Simulation summary

r2SCAN run on nickel silicide Ni3Si (No. 221), N(i)–V(Ni) center (remark: not checked against measurements) finished: formation energy relative to the most stable N site in the extreme Ni-rich limit, where a native defect has zero formation energy = 0.84 eV, formation energy relative to the most stable N site in the extreme Si-rich limit, where a native defect has zero formation energy = 0.32 eV, E_f − E_f,min for N sites at mid-range chemical potentials = 0.58 eV